gas-phase abstraction Rh(MeCp)(chd) + OH → Rh(cyclo[CH2CHCHCHCHCH])(MeCp) + H2O, chd: 1,3-cyclohexadiene by PW6B95-D3(BJ)//ωB97X-D3(BJ) (remark: the same calculation in ωB97M-V missed its lab check on activation energies; part of the path wasn't followed, so the barrier may be higher) -> activation enthalpy at 298 K (from separated reactants, doublet path) -67.2 kJ/mol
gas-phase ligand exchange between MoOCl$_{4}$ and GeH$_{4}$ to form MoH(O)Cl$_{3}$ and GeH$_{3}$Cl by r2SCAN-D4//ωB97X-D3(BJ) (remark: not checked against measurements) -> activation enthalpy at 298 K (from separated reactants, singlet path) 92.8 kJ/mol
gas-phase Cl$_{2}$ activation by MoCl$_{4}$ through oxidative addition to yield MoCl$_{6}$ by PBE0-D3(BJ)//ωB97X-D3(BJ) (remark: the same calculation in ωB97M-V missed its lab check on activation energies) -> activation enthalpy at 298 K (from separated reactants, triplet path) 63.3 kJ/mol
gas-phase oxidative addition Rh(C2H4)Cp + HF → RhH(C2H4)CpF by ωB97M-V//ωB97X-D3(BJ) (remark: this method missed its lab check on activation energies) -> activation enthalpy at 298 K (from separated reactants, singlet path) 21.4 kJ/mol
gas-phase abstraction reaction of SiH(CH$_{3}$)$_{3}$ with NH$_{2}$ to give Si(CH$_{3}$)$_{3}$ and NH$_{3}$ by PW6B95-D3(BJ)//ωB97X-D3(BJ) (remark: the same calculation in ωB97M-V missed its lab check on activation energies) -> activation enthalpy at 298 K (from separated reactants, doublet path) 8.1 kJ/mol
protolytic elimination of HCl from MoCl$_{2}$I$_{2}$ + HI to form MoClI$_{3}$ in the gas phase by r2SCAN-D4//ωB97X-D3(BJ) (remark: the same calculation in ωB97M-V missed its lab check on activation energies; part of the path wasn't followed, so the barrier may be higher) -> activation enthalpy at 298 K (from separated reactants, triplet path) 34.8 kJ/mol
protolytic elimination of CH$_{4}$ from Sn(CH$_{3}$)$_{3}$(NH$_{2}$) + NH$_{3}$ to form Sn(CH$_{3}$)$_{2}$(NH$_{2}$)$_{2}$ in the gas phase by PBE0-D3(BJ)//ωB97X-D3(BJ) (remark: the same calculation in ωB97M-V missed its lab check on activation energies) -> activation enthalpy at 298 K (from separated reactants, singlet path) 149.5 kJ/mol
protolytic elimination of HF from GaClF$_{2}$ + HCl to form GaCl$_{2}$F in the gas phase by r2SCAN-D4//ωB97X-D3(BJ) (remark: the same calculation in ωB97M-V missed its lab check on activation energies; the saddle lies below the separated products) -> activation enthalpy at 298 K (from separated reactants, singlet path) -45.7 kJ/mol
gas-phase protolysis TaH2(NH2)Cp2 + NH3 → TaH(NH2)2Cp2 + H2 by PBE0-D3(BJ)//ωB97X-D3(BJ) (remark: the same calculation in ωB97M-V missed its lab check on activation energies) -> activation enthalpy at 298 K (from separated reactants, singlet path) 116.1 kJ/mol
gas-phase abstraction Cu(P(CH3)3)Cp + CH3 → Cu(P(CH2)(CH3)2)Cp + CH4 by PW6B95-D3(BJ)//ωB97X-D3(BJ) (remark: the same calculation in ωB97M-V missed its lab check on activation energies) -> activation enthalpy at 298 K (from separated reactants, doublet path) 39.1 kJ/mol
protolytic elimination of HCl from BCl(OH)$_{2}$ + H$_{2}$O to form B(OH)$_{3}$ in the gas phase by CCSD(T)//ωB97X-D3(BJ) (remark: the same calculation in ωB97M-V missed its lab check on activation energies) -> activation enthalpy at 298 K (from separated reactants, singlet path) 53.4 kJ/mol
the gas-phase abstraction B(CH3)3 + NH2 → B(CH2)(CH3)2 + NH3 by CCSD(T)//ωB97X-D3(BJ) (remark: the same calculation in ωB97M-V missed its lab check on activation energies) -> activation enthalpy at 298 K (from separated reactants, doublet path) 26.5 kJ/mol
gas-phase reaction CH2CCHNH2 → CHCCHNH + H2 by PBE0-D3(BJ) (remark: the same calculation in ωB97M-V missed its lab check on main-group barriers) -> activation enthalpy at 298 K (one step) 297.2 kJ/mol, activation entropy at 298 K and 1 bar (one step) -14 J/(mol K)
gas-phase protolysis Pt(MeCp)(CH3)2(OH) + H2O → Pt(MeCp)(CH3)(OH)2 + CH4 by ωB97M-V//ωB97X-D3(BJ) (remark: this method missed its lab check on activation energies) -> activation enthalpy at 298 K (from separated reactants, singlet path) 170.3 kJ/mol
protolytic elimination of CH$_{4}$ from W(CH$_{3}$)$_{6}$ + HCl to form W(CH$_{3}$)$_{5}$Cl in the gas phase by PBE0-D3(BJ)//ωB97X-D3(BJ) (remark: the same calculation in ωB97M-V missed its lab check on activation energies) -> activation enthalpy at 298 K (from separated reactants, singlet path) 25.8 kJ/mol
gas-phase silylation Mo(CH2CHCH2)Cp(CO)2 + Si2Cl6 → Mo(SiCl3)Cp(CO)2 + SiCl3CH2CHCH2 by PW6B95-D3(BJ)//ωB97X-D3(BJ) (remark: not checked against measurements) -> activation enthalpy at 298 K (from separated reactants, singlet path) 165.5 kJ/mol
gas-phase reaction Rh(C5H4CH3)(C6H8) + PH$_{3}$ → Rh(PH$_{2}$)(C6H8) + C5H5CH3, MeCpH: 1-methylcyclopentadiene, chd: 1,3-cyclohexadiene by r2SCAN-D4//ωB97X-D3(BJ) (remark: the same calculation in ωB97M-V missed its lab check on activation energies; the saddle lies below the separated products) -> activation enthalpy at 298 K (from separated reactants, singlet path) 88.0 kJ/mol
gas-phase abstraction reaction of Cl atoms with Ta(CH$_{3}$)$_{3}$Cl$_{2}$ to give Ta(CH$_{2}$)(CH$_{3}$)$_{2}$Cl$_{2}$ and HCl by CCSD(T)//ωB97X-D3(BJ) (remark: the same calculation in ωB97M-V missed its lab check on activation energies; its basis overbinds saddles with such heavy atoms, so the barrier is probably too low) -> activation enthalpy at 298 K (from separated reactants, doublet path) -17.9 kJ/mol
gas-phase ligand exchange MoHCp(CO)3 + SiH3N(CH3)2 → Mo(N(CH3)2)Cp(CO)3 + SiH4 by PBE0-D3(BJ)//ωB97X-D3(BJ) (remark: not checked against measurements; part of the path wasn't followed, so the barrier may be higher) -> activation enthalpy at 298 K (from separated reactants, singlet path) 233.0 kJ/mol
gas-phase abstraction Ni(tmeda)Cl$_{2}$ + NH$_{2}$ → Ni(CH$_{3}$N(CH$_{2}$)CH$_{2}$CH$_{2}$N(CH$_{3}$)CH$_{3}$)Cl$_{2}$ + NH$_{3}$, tmeda: tetramethylethylenediamine by PBE0-D3(BJ)//ωB97X-D3(BJ) (ωB97X-V for some structures) (remark: the same calculation in ωB97M-V missed its lab check on activation energies; spin-contaminated) -> activation enthalpy at 298 K (from separated reactants, doublet path) 26.3 kJ/mol
gas-phase oxidative addition IrCp(CO) + HBr → IrHCpBr(CO) by r2SCAN-D4//ωB97X-D3(BJ) (remark: the same calculation in ωB97M-V missed its lab check on activation energies; strong spin-orbit coupling is left out) -> activation enthalpy at 298 K (from separated reactants, triplet path) -42.0 kJ/mol
gas-phase reaction of WO$_{2}$Cl$_{2}$ with CH$_{3}$CH(CH$_{3}$)OH giving WO$_{2}$(CH$_{3}$CH(CH$_{3}$)O)Cl and HCl by PW6B95-D3(BJ)//ωB97X-D3(BJ) (remark: the same calculation in ωB97M-V missed its lab check on activation energies) -> activation enthalpy at 298 K (from separated reactants, singlet path) 12.7 kJ/mol
protolytic elimination of HCl from Sn(CH$_{3}$O)$_{2}$Cl$_{2}$ + CH$_{3}$OH to form Sn(CH$_{3}$O)$_{3}$Cl in the gas phase by r2SCAN-D4//ωB97X-D3(BJ) (remark: the same calculation in ωB97M-V missed its lab check on activation energies; the saddle lies below the separated products) -> activation enthalpy at 298 K (from separated reactants, singlet path) 26.0 kJ/mol
protolytic elimination of HCl from TaCl$_{5}$ + CH$_{3}$CH$_{2}$OH to form Ta(CH$_{3}$CH$_{2}$O)Cl$_{4}$ in the gas phase by CCSD(T)//ωB97X-D3(BJ) (remark: the same calculation in ωB97M-V missed its lab check on activation energies; its basis overbinds saddles with such heavy atoms, so the barrier is probably too low) -> activation enthalpy at 298 K (from separated reactants, singlet path) -20.0 kJ/mol
protolytic elimination of HCl from Hf(CH$_{3}$O)$_{2}$Cl$_{2}$ + CH$_{3}$OH to form Hf(CH$_{3}$O)$_{3}$Cl in the gas phase by CCSD(T)//ωB97X-D3(BJ) (remark: the same calculation in ωB97M-V missed its lab check on activation energies; the saddle lies below the separated products; its basis overbinds saddles with such heavy atoms, so the barrier is probably too low) -> activation enthalpy at 298 K (from separated reactants, singlet path) 6.8 kJ/mol
silylation channel of the gas-phase WBr₅ + SiH₂Cl₂ reaction leading to W(SiHCl₂)Br₄ + HBr by PW6B95-D3(BJ)//ωB97X-D3(BJ) (remark: not checked against measurements; strong spin-orbit coupling is left out) -> activation enthalpy at 298 K (from separated reactants, doublet path) 98.4 kJ/mol
the gas-phase protolysis SiH2Cl2 + CH3SH → SiH2ClSCH3 + HCl by PW6B95-D3(BJ)//ωB97X-D3(BJ) (remark: the same calculation in ωB97M-V missed its lab check on activation energies; part of the path wasn't followed, so the barrier may be higher) -> activation enthalpy at 298 K (from separated reactants, singlet path) 89.0 kJ/mol
reaction of GaF$_{3}$ with SiHCl$_{3}$ to form Ga(SiCl$_{3}$)F$_{2}$ and HF in the gas phase by PW6B95-D3(BJ)//ωB97X-D3(BJ) (remark: not checked against measurements) -> activation enthalpy at 298 K (from separated reactants, singlet path) 124.9 kJ/mol
gas-phase HI activation by IrCl(CO)$_{3}$ through oxidative addition to yield IrHClI(CO)$_{3}$ by ωB97M-V//ωB97X-D3(BJ) (remark: this method missed its lab check on activation energies) -> activation enthalpy at 298 K (from separated reactants, singlet path) 28.6 kJ/mol
protolytic cleavage of a ligand from GaF$_{3}$ by CH$_{3}$C(O)OH yielding Ga(CH$_{3}$C(O)O)F$_{2}$ and HF in the gas phase by PW6B95-D3(BJ)//ωB97X-D3(BJ) (remark: the same calculation in ωB97M-V missed its lab check on activation energies; the saddle lies below the separated products) -> activation enthalpy at 298 K (from separated reactants, singlet path) -68.0 kJ/mol
protolytic elimination of C$_{2}$H$_{6}$ from Ga(C$_{2}$H$_{5}$)$_{2}$F + HF to form Ga(C$_{2}$H$_{5}$)F$_{2}$ in the gas phase by CCSD(T)//ωB97X-D3(BJ) (remark: the same calculation in ωB97M-V missed its lab check on activation energies; its basis overbinds saddles with such heavy atoms, so the barrier is probably too low) -> activation enthalpy at 298 K (from separated reactants, singlet path) 31.4 kJ/mol
vapor-phase reaction CpRu(CO)2Et + BCl$_{3}$ ⟶ CpRu(CO)2Cl + BCl$_{2}$CH$_{2}$CH$_{3}$ by ωB97M-V//ωB97X-D3(BJ) (remark: not checked against measurements) -> activation enthalpy at 298 K (from separated reactants, singlet path) 29.0 kJ/mol